Relaxed structures from a DFT study of interstitial Mg at the perfect 60° dislocation in Si (Fd-3m)

They can include metastable forms and reference structures, such as a clean host or a free molecule. Learned potentials proposed many of the starting structures, and made any amorphous part.

The defect in the dipole's cell (MgSi576), relaxed in r2SCAN:
577
Lattice="18.2425 -18.9558 -1.0481 21.6862 18.9558 0.6063 0 0 15.3992" pbc="T T T"
Si 23.867 -0.406 -0.21
Si 26.016 0.457 -0.23
Si 17.622 -2.755 -0.071
Si 19.832 -16.193 0.02
Si 22.113 -15.398 0.027
Si 20.038 -6.719 0.048
Si 22.248 -5.925 0.043
Si 15.473 -3.588 0.002
Si 22.091 -3.559 -0.044
Si 24.3 -2.749 -0.029
Si 15.486 -15.418 0.074
Si 15.634 -13.069 0.144
Si 22.273 -13.03 0.073
Si 24.545 -12.27 0.11
Si 17.84 -12.242 0.093
Si 17.883 -9.884 0.109
Si 24.586 -9.876 0.104
Si 20.093 -9.082 0.081
Si 13.496 -6.815 0.146
Si 26.829 -6.655 0.112
Si 15.638 -5.939 0.085
Si 29.07 -3.319 0.117
Si 11.29 -3.175 0.141
Si 13.54 -9.13 0.18
Si 26.843 -9.08 0.161
Si 29.085 -5.771 0.176
Si 10.888 -0.926 0.327
Si 11.343 -9.852 0.351
Si 31.513 -2.629 0.36
Si 9.12 -6.139 0.481
Si 38.837 -0.421 0.544
Si 32.227 -0.331 0.525
Si 34.516 0.422 0.513
Si 6.904 -6.782 0.599
Si 9.135 -3.853 0.586
Si 4.982 -2.742 0.755
Si 34.951 2.753 0.753
Si 33.03 6.804 0.903
Si 5.431 -0.408 0.97
Si 7.705 0.313 1.037
Si 1.173 0.418 0.992
Si 30.777 3.988 1.017
Si 8.398 2.621 1.131
Si 30.799 6.248 1.061
Si 28.593 9.868 1.133
Si 28.671 3.136 1.303
Si 10.84 3.29 1.336
Si 10.838 5.742 1.291
Si 26.465 6.763 1.255
Si 13.082 9.054 1.311
Si 26.407 9.097 1.263
Si 24.293 13.073 1.339
Si 29.247 0.91 1.397
Si 24.467 3.581 1.433
Si 17.673 5.919 1.416
Si 24.303 5.932 1.364
Si 13.092 6.631 1.353
Si 19.884 6.716 1.41
Si 19.829 9.081 1.387
Si 15.33 9.883 1.357
Si 22.041 9.883 1.36
Si 22.087 12.243 1.388
Si 15.369 12.289 1.35
Si 17.649 13.041 1.403
Si 24.448 15.424 1.416
Si 15.62 2.729 1.481
Si 22.315 2.749 1.504
Si 17.828 3.553 1.494
Si 17.812 15.411 1.455
Si 20.11 16.2 1.476
Si 16.112 0.393 1.649
Si 13.973 -0.451 1.666
Si 20.542 -0.409 1.7
Si 27.275 -0.288 1.696
Si 22.723 0.405 1.69
Si 18.748 -3.562 1.872
Si 25.538 -3.495 1.927
Si 14.371 -2.8 1.921
Si 20.93 -2.756 1.856
Si 16.519 -16.228 1.979
Si 18.757 -15.393 1.953
Si 18.927 -13.032 2.006
Si 21.166 -12.233 1.998
Si 21.214 -9.865 2.005
Si 16.795 -9.086 2.04
Si 23.453 -9.077 2.018
Si 16.733 -6.734 2.011
Si 23.414 -6.696 1.978
Si 18.916 -5.921 1.964
Si 25.65 -5.881 2.014
Si 12.358 -3.896 2.046
Si 27.788 -2.616 1.984
Si 14.587 -12.242 2.079
Si 14.612 -9.907 2.101
Si 27.969 -9.921 2.105
Si 30.22 -6.618 2.13
Si 12.43 -6.177 2.124
Si 32.508 -5.874 2.24
Si 10.23 -9.144 2.314
Si 32.636 -3.488 2.284
Si 10.224 -6.846 2.37
Si 34.981 -2.75 2.352
Si 35.492 -0.419 2.449
Si 5.857 -5.961 2.549
Si 8.116 -2.947 2.546
Si 37.77 0.39 2.461
Si 31.334 0.712 2.457
Si 5.929 -3.634 2.648
Si 33.993 3.648 2.702
Si 10.841 -0.89 2.771
Si 31.797 2.986 2.806
Si 34.069 5.974 2.792
Si 2.203 -0.396 2.914
Si 4.485 0.409 2.945
Si 8.562 -0.666 2.958
Si 4.956 2.746 2.999
Si 29.694 6.892 3.019
Si 7.301 3.467 3.06
Si 7.418 5.858 3.091
Si 29.682 9.183 3.057
Si 27.539 6.068 3.205
Si 9.707 6.599 3.192
Si 11.957 9.902 3.214
Si 25.311 9.921 3.185
Si 25.339 12.253 3.239
Si 12.148 2.628 3.314
Si 27.62 3.746 3.291
Si 14.284 5.878 3.296
Si 21.006 5.923 3.337
Si 16.515 6.703 3.326
Si 23.191 6.734 3.287
Si 16.472 9.086 3.292
Si 23.132 9.087 3.275
Si 18.712 9.872 3.311
Si 18.759 12.242 3.326
Si 21.003 13.035 3.325
Si 18.992 2.755 3.437
Si 25.548 2.796 3.383
Si 14.395 3.496 3.372
Si 21.176 3.563 3.412
Si 21.179 15.395 3.391
Si 23.425 16.226 3.371
Si 12.687 0.31 3.495
Si 17.222 -0.417 3.614
Si 23.935 -0.386 3.633
Si 19.387 0.408 3.597
Si 26.112 0.486 3.613
Si 15.482 -3.593 3.846
Si 22.102 -3.549 3.8
Si 17.627 -2.76 3.786
Si 24.318 -2.736 3.818
Si 19.821 -16.193 3.866
Si 15.481 -15.42 3.921
Si 22.103 -15.391 3.873
Si 22.269 -13.025 3.92
Si 17.844 -12.243 3.942
Si 20.098 -9.078 3.928
Si 20.045 -6.713 3.892
Si 15.635 -5.947 3.94
Si 22.258 -5.917 3.889
Si 11.214 -2.989 3.855
Si 15.636 -13.065 3.984
Si 24.542 -12.263 3.956
Si 17.887 -9.882 3.957
Si 24.588 -9.87 3.952
Si 26.844 -9.073 4.009
Si 26.833 -6.646 3.963
Si 29.086 -5.759 4.027
Si 29.081 -3.305 3.976
Si 13.542 -9.168 4.058
Si 13.507 -6.86 4.051
Si 11.336 -9.885 4.204
Si 31.517 -2.635 4.2
Si 9.129 -6.084 4.322
Si 32.178 -0.323 4.33
Si 9.129 -3.787 4.412
Si 38.796 -0.423 4.379
Si 34.476 0.416 4.384
Si 6.912 -6.732 4.455
Si 5.005 -2.746 4.623
Si 34.944 2.751 4.592
Si 33.019 6.765 4.749
Si 1.129 0.422 4.824
Si 30.815 3.815 4.798
Si 5.536 -0.422 4.865
Si 30.806 6.111 4.874
Si 7.878 0.291 4.977
Si 8.432 2.627 4.993
Si 28.586 9.92 5.002
Si 10.845 5.749 5.144
Si 26.409 6.883 5.089
Si 26.382 9.189 5.104
Si 28.706 3.017 5.228
Si 10.856 3.299 5.194
Si 24.288 5.955 5.211
Si 13.095 6.638 5.202
Si 13.083 9.063 5.159
Si 19.827 9.084 5.239
Si 15.338 9.864 5.215
Si 22.042 9.884 5.212
Si 22.085 12.245 5.242
Si 15.384 12.255 5.218
Si 24.299 13.062 5.194
Si 15.61 2.729 5.327
Si 17.823 3.55 5.342
Si 24.436 3.6 5.291
Si 17.669 5.92 5.265
Si 19.882 6.717 5.261
Si 17.656 13.024 5.261
Si 17.825 15.39 5.32
Si 24.461 15.418 5.279
Si 20.108 16.192 5.328
Si 22.293 2.76 5.352
Si 13.841 -0.497 5.488
Si 20.554 -0.407 5.528
Si 16.008 0.381 5.482
Si 22.721 0.417 5.508
Si 27.22 -0.32 5.619
Si 18.753 -3.565 5.722
Si 20.934 -2.755 5.702
Si 16.517 -16.226 5.83
Si 18.757 -15.396 5.805
Si 21.164 -12.236 5.85
Si 23.408 -6.702 5.829
Si 18.923 -5.923 5.812
Si 12.285 -3.729 5.808
Si 25.528 -3.505 5.78
Si 14.373 -2.805 5.759
Si 27.772 -2.633 5.844
Si 18.926 -13.036 5.858
Si 14.594 -12.265 5.932
Si 21.212 -9.868 5.855
Si 16.797 -9.088 5.888
Si 23.45 -9.082 5.869
Si 16.741 -6.734 5.86
Si 12.38 -6.053 5.939
Si 25.642 -5.888 5.867
Si 14.626 -9.94 5.959
Si 27.968 -9.918 5.954
Si 30.218 -6.615 5.983
Si 32.508 -5.877 6.087
Si 32.634 -3.492 6.127
Si 10.235 -9.132 6.151
Si 10.214 -6.83 6.208
Si 34.978 -2.751 6.203
Si 31.368 0.674 6.245
Si 35.494 -0.42 6.305
Si 37.77 0.39 6.318
Si 29.07 0.912 6.258
Si 5.87 -5.944 6.415
Si 8.179 -2.943 6.422
Si 5.973 -3.617 6.518
Si 33.999 3.637 6.554
Si 34.074 5.963 6.641
Si 2.159 -0.393 6.737
Si 4.431 0.419 6.75
Si 31.811 2.952 6.666
Si 4.947 2.75 6.838
Si 29.709 6.854 6.826
Si 8.768 -0.722 6.917
Si 7.296 3.481 6.899
Si 7.414 5.867 6.935
Si 29.698 9.156 6.882
Si 27.55 3.93 7.025
Si 27.49 6.206 7.008
Si 9.704 6.604 7.039
Si 14.282 5.87 7.147
Si 23.19 6.738 7.145
Si 23.132 9.092 7.131
Si 11.955 9.905 7.064
Si 25.311 9.929 7.064
Si 25.349 12.262 7.106
Si 12.152 2.595 7.173
Si 25.55 2.808 7.205
Si 14.393 3.486 7.224
Si 21.005 5.925 7.191
Si 16.514 6.695 7.183
Si 16.472 9.077 7.152
Si 18.71 9.87 7.169
Si 18.754 12.241 7.191
Si 20.997 13.035 7.18
Si 21.162 15.396 7.249
Si 23.405 16.224 7.217
Si 18.987 2.755 7.288
Si 21.169 3.564 7.268
Si 17.216 -0.414 7.428
Si 12.752 0.282 7.418
Si 19.39 0.407 7.424
Si 23.815 -0.394 7.478
Si 25.949 0.463 7.455
Si 22.093 -3.555 7.647
Si 17.62 -2.756 7.628
Si 19.82 -16.197 7.721
Si 22.105 -15.4 7.726
Si 20.039 -6.719 7.744
Si 22.249 -5.922 7.739
Si 15.472 -3.591 7.7
Si 24.297 -2.733 7.662
Si 15.485 -15.425 7.778
Si 15.635 -13.074 7.842
Si 22.269 -13.032 7.772
Si 24.542 -12.272 7.808
Si 17.84 -12.244 7.792
Si 17.884 -9.885 7.807
Si 24.585 -9.878 7.803
Si 20.094 -9.082 7.779
Si 13.494 -6.822 7.844
Si 26.828 -6.655 7.813
Si 15.636 -5.942 7.783
Si 29.07 -3.312 7.829
Si 11.292 -3.173 7.842
Si 13.537 -9.139 7.877
Si 26.84 -9.08 7.859
Si 29.077 -5.764 7.882
Si 11.338 -9.866 8.046
Si 31.502 -2.647 8.033
Si 10.891 -0.924 8.028
Si 32.218 -0.356 8.126
Si 9.121 -6.134 8.183
Si 38.793 -0.416 8.247
Si 6.907 -6.778 8.305
Si 9.137 -3.849 8.287
Si 34.487 0.406 8.251
Si 34.953 2.739 8.44
Si 4.98 -2.739 8.458
Si 30.811 3.838 8.64
Si 33.029 6.786 8.587
Si 5.43 -0.406 8.67
Si 7.706 0.313 8.736
Si 1.144 0.415 8.689
Si 28.993 0.996 8.654
Si 30.82 6.13 8.711
Si 8.398 2.62 8.829
Si 28.592 9.871 8.842
Si 28.615 3.232 8.919
Si 10.84 3.288 9.033
Si 10.838 5.74 8.987
Si 13.091 6.63 9.048
Si 26.419 6.848 8.983
Si 13.08 9.054 9.005
Si 26.385 9.159 8.981
Si 24.293 13.068 9.048
Si 24.445 3.588 9.131
Si 17.673 5.919 9.119
Si 24.288 5.942 9.067
Si 19.884 6.716 9.115
Si 19.828 9.081 9.092
Si 15.332 9.869 9.07
Si 22.04 9.884 9.066
Si 22.085 12.243 9.092
Si 15.369 12.267 9.079
Si 17.643 13.039 9.123
Si 24.448 15.42 9.121
Si 15.621 2.728 9.182
Si 22.296 2.755 9.204
Si 17.828 3.553 9.197
Si 17.794 15.412 9.196
Si 20.094 16.199 9.192
Si 16.116 0.392 9.35
Si 13.976 -0.453 9.367
Si 20.52 -0.41 9.397
Si 27.206 -0.284 9.386
Si 22.69 0.411 9.385
Si 18.747 -3.565 9.569
Si 25.531 -3.503 9.608
Si 14.372 -2.803 9.621
Si 20.929 -2.757 9.551
Si 16.507 -16.226 9.693
Si 18.748 -15.396 9.656
Si 18.922 -13.035 9.708
Si 21.16 -12.238 9.697
Si 21.208 -9.871 9.703
Si 16.789 -9.093 9.737
Si 23.444 -9.086 9.716
Si 16.73 -6.74 9.709
Si 23.404 -6.705 9.674
Si 18.914 -5.925 9.661
Si 25.634 -5.895 9.711
Si 12.359 -3.901 9.745
Si 27.777 -2.617 9.697
Si 14.574 -12.257 9.775
Si 14.605 -9.92 9.797
Si 27.961 -9.935 9.801
Si 30.197 -6.643 9.835
Si 12.43 -6.183 9.823
Si 31.054 0.729 9.81
Si 32.481 -5.864 9.95
Si 10.233 -9.155 10.009
Si 32.563 -3.467 9.998
Si 10.224 -6.855 10.068
Si 34.929 -2.718 10.082
Si 8.118 -2.946 10.247
Si 35.445 -0.383 10.212
Si 37.737 0.392 10.18
Si 5.857 -5.959 10.251
Si 5.931 -3.632 10.348
Si 33.975 3.608 10.39
Si 10.843 -0.892 10.472
Si 31.781 2.878 10.503
Si 34.054 5.942 10.478
Si 2.195 -0.396 10.606
Si 4.48 0.408 10.64
Si 8.565 -0.665 10.657
Si 4.952 2.744 10.696
Si 29.721 6.83 10.679
Si 29.697 9.134 10.738
Si 7.298 3.463 10.757
Si 7.413 5.852 10.789
Si 27.596 3.793 10.913
Si 27.532 6.101 10.883
Si 9.703 6.591 10.889
Si 11.951 9.888 10.909
Si 25.308 9.928 10.92
Si 12.147 2.627 11.014
Si 14.283 5.878 10.995
Si 21.005 5.921 11.045
Si 16.515 6.699 11.033
Si 23.19 6.732 10.997
Si 16.473 9.08 11.002
Si 23.131 9.086 10.982
Si 18.711 9.869 11.018
Si 18.76 12.239 11.036
Si 25.339 12.257 10.957
Si 21.003 13.035 11.029
Si 18.992 2.753 11.142
Si 25.545 2.791 11.066
Si 14.394 3.496 11.072
Si 21.175 3.562 11.12
Si 21.178 15.396 11.095
Si 23.424 16.224 11.074
Si 29.976 -0.781 11.171
Si 12.689 0.309 11.195
Si 17.223 -0.419 11.32
Si 23.891 -0.396 11.321
Si 19.388 0.405 11.306
Si 26.051 0.467 11.3
Si 15.483 -3.597 11.547
Si 22.098 -3.554 11.497
Si 17.629 -2.763 11.486
Si 24.311 -2.744 11.504
Si 19.818 -16.196 11.565
Si 15.496 -15.369 11.633
Si 22.098 -15.399 11.572
Si 22.258 -13.038 11.62
Si 17.85 -12.227 11.644
Si 20.099 -9.076 11.628
Si 20.042 -6.714 11.591
Si 15.634 -5.952 11.64
Si 22.253 -5.921 11.587
Si 11.214 -2.993 11.554
Si 15.644 -13.034 11.689
Si 24.527 -12.287 11.655
Si 17.889 -9.874 11.657
Si 24.562 -9.905 11.65
Si 26.809 -9.129 11.706
Si 13.506 -6.867 11.75
Si 26.77 -6.733 11.659
Si 29 -5.906 11.743
Si 28.93 -3.516 11.66
Si 13.538 -9.178 11.756
Si 31.226 -2.733 11.844
Si 11.334 -9.901 11.9
Si 9.13 -6.091 12.019
Si 6.916 -6.751 12.144
Si 9.13 -3.793 12.111
Si 38.804 -0.421 12.076
Si 34.494 0.558 12.153
Si 5.008 -2.743 12.321
Si 34.97 2.826 12.318
Si 33.021 6.745 12.441
Si 1.132 0.421 12.519
Si 30.825 3.767 12.482
Si 5.536 -0.42 12.56
Mg 32.049 -0.037 12.641
Si 30.817 6.072 12.562
Si 7.878 0.292 12.675
Si 8.431 2.627 12.691
Si 28.727 2.917 12.723
Si 28.596 9.897 12.682
Si 10.843 5.746 12.843
Si 26.441 6.834 12.818
Si 26.398 9.152 12.823
Si 29.222 0.617 12.931
Si 10.855 3.298 12.893
Si 24.301 5.943 12.914
Si 13.094 6.635 12.901
Si 13.08 9.058 12.857
Si 19.829 9.079 12.942
Si 15.331 9.872 12.918
Si 22.042 9.882 12.916
Si 22.089 12.243 12.943
Si 15.374 12.27 12.916
Si 24.301 13.065 12.905
Si 15.609 2.728 13.029
Si 17.824 3.546 13.047
Si 24.452 3.587 12.988
Si 17.669 5.914 12.97
Si 19.882 6.713 12.966
Si 17.648 13.033 12.961
Si 17.811 15.401 13.016
Si 24.465 15.42 12.981
Si 20.102 16.196 13.026
Si 22.305 2.752 13.056
Si 13.841 -0.499 13.189
Si 20.561 -0.409 13.242
Si 16.007 0.38 13.185
Si 22.733 0.409 13.223
Si 27.17 -0.358 13.298
Si 18.754 -3.568 13.424
Si 20.938 -2.759 13.404
Si 16.527 -16.216 13.529
Si 18.763 -15.393 13.506
Si 23.393 -6.715 13.531
Si 18.922 -5.928 13.513
Si 12.284 -3.734 13.508
Si 25.497 -3.536 13.479
Si 14.371 -2.808 13.458
Si 27.73 -2.68 13.536
Si 18.926 -13.033 13.559
Si 14.568 -12.28 13.638
Si 21.163 -12.239 13.55
Si 21.206 -9.872 13.556
Si 16.789 -9.095 13.59
Si 23.442 -9.094 13.569
Si 16.737 -6.739 13.561
Si 12.378 -6.06 13.638
Si 25.625 -5.917 13.565
Si 14.613 -9.95 13.662
Si 27.964 -9.926 13.654
Si 30.211 -6.643 13.682
Si 10.233 -9.147 13.847
Si 32.486 -5.828 13.762
Si 32.587 -3.399 13.789
Si 10.212 -6.842 13.905
Si 34.974 -2.7 13.883
Si 35.555 -0.377 13.984
Si 37.816 0.396 14.029
Si 5.874 -5.952 14.105
Si 8.179 -2.946 14.119
Si 5.975 -3.622 14.212
Si 33.921 3.601 14.286
Si 2.168 -0.389 14.432
Si 4.438 0.42 14.447
Si 34.036 5.937 14.354
Si 4.95 2.75 14.537
Si 31.671 3.015 14.488
Si 29.719 6.836 14.512
Si 8.765 -0.723 14.615
Si 7.297 3.479 14.599
Si 7.412 5.864 14.635
Si 29.693 9.141 14.569
Si 27.661 3.702 14.696
Si 27.554 6.03 14.69
Si 9.703 6.6 14.741
Si 30.583 0.928 14.824
Si 14.279 5.871 14.847
Si 23.199 6.73 14.844
Si 16.47 9.078 14.847
Si 23.139 9.085 14.83
Si 11.959 9.889 14.77
Si 25.324 9.911 14.768
Si 25.356 12.249 14.808
Si 12.149 2.595 14.873
Si 25.571 2.785 14.909
Si 14.39 3.486 14.925
Si 21.013 5.919 14.892
Si 16.511 6.695 14.881
Si 18.708 9.868 14.864
Si 18.757 12.237 14.88
Si 20.998 13.034 14.875
Si 21.17 15.395 14.937
Si 23.409 16.23 14.913
Si 18.994 2.752 14.99
Si 21.179 3.558 14.97
Si 17.219 -0.413 15.131
Si 12.749 0.282 15.117
Si 19.396 0.405 15.131
